Computed values

Within r²SCAN, Cs2Mn3S4 (space group Ibam) is found to have a formation energy of -1.33 eV per atom.